Calculated properties

* CuAlTe2 (103) (I-42d)/Si (100) (Fd-3m) junction, coincidence cell 2: r²SCAN+rVV10 with HSE06 band edges VBM of the film relative to the substrate -0.0510 eV, CBM of the film relative to the substrate 0.944 eV